Calculated properties

When iron diantimonide (FeSb2) [Pnnm] (no spin) is calculated with DFT-r2SCAN, the density is 8.36 g/cm³ and the cohesive energy is 3.12 eV/atom. Experiment gives FeSb2 (seinajokite, marcasite type, Pnnm) a density of 8.27 g/cm³. We ran DFT-r2SCAN on Mn2Co4GeSi [P4/mmm] and found that its density is 8.29 g/cm³, its energy above competing phases is 2 meV/atom, its cohesive energy is 4.60 eV/atom and its states at Fermi level is 0.29 per eV per atom. We ran DFT-r2SCAN on hcp Ag [P63/mmc] and found that its density is 10.33 g/cm³, its energy above competing phases is 6 meV/atom, its cohesive energy is 2.86 eV/atom and its states at Fermi level is 0.27 per eV per atom. In experiments on Ag (Fm-3m), the density is 10.5 g/cm³ (pure) and the cohesive energy is 68.4 kcal/mol (298 K). When NiBe2 [R3m] is calculated with DFT-r2SCAN, the density is 4.84 g/cm³, the cohesive energy is 4.29 eV/atom and the states at Fermi level is 0.416 per eV per atom. We ran DFT-r2SCAN on Cu3In8GaSe14 [P1] and found that its density is 5.29 g/cm³, its energy above competing phases is 22 meV/atom and its cohesive energy is 3.27 eV/atom. When PdAlGe [F-43m] is calculated with DFT-r2SCAN, the density is 6.62 g/cm³, the cohesive energy is 4.31 eV/atom and the states at Fermi level is 0.354 per eV per atom. We ran r2SCAN+U on Cs3GaO3 [C2/m] and found that its density is 5.25 g/cm³. When Zn2PtO4 [P2/c] is calculated with DFT-r2SCAN, the density is 8.30 g/cm³, the energy above competing phases is 7 meV/atom and the cohesive energy is 4.08 eV/atom.